Simulation summary

| compound | space group | case | theory | remark | result |
|---|---|---|---|---|---|
| ferroelectric orthorhombic HfO2 | - | N_O-Vac_O associate, charge 0, spin 1/2, on the O site with 3 Hf at a mean 2.10 Å and the O site with 4 Hf at a mean 2.18 Å, about C1 symmetry, nucleus: Hf with 6 O at 2.10 to 2.21 Å, with the most spin | HSE06 | the electron may be partly the host's own | N↑ − N↓ in the atom's Voronoi cell 0.286 electrons; s contribution to the site's PAW-sphere spin magnetisation 0.007 electrons; p-projected spin magnetization within the atom's PAW sphere 0.009 electrons; Nd↑ − Nd↓ in the atom's PAW sphere 0.090 electrons |
| Si | - | Al_Si-Vac_Si associate, charge -1, spin 1, about D3d symmetry, nucleus: Si with 3 Si at 2.35 to 2.41 Å and 1 Al at 2.76 Å, with the most spin, mean of 6 alike | DD-PBE0 on HSE06 geometries | the ground state is unsure | N↑ − N↓ in the atom's Voronoi cell 0.164 electrons |
| 4H-SiC | P63mc | Zn on Si's site, 4H polytype, charge 0, spin 1, on the hexagonal site of Si, about Cs symmetry, nucleus: Si with 4 C at 1.87 to 1.90 Å, 1.87 Å from the atom with the most spin | PBEsol on HSE06 geometries | - | N↑ − N↓ in the atom's Voronoi cell 0.010 electrons |
| alpha-quartz SiO2 | P3221 | C on O's site next to Sn on Si's site, charge +1, spin 1/2, about C1 symmetry, nucleus: C with 2 O at 1.36 to 1.42 Å and 1 Si at 1.97 Å, part of the defect and with the most spin | r2SCAN on HSE06 geometries | this charge is never the stable one | N↑ − N↓ in the atom's Voronoi cell 0.723 electrons |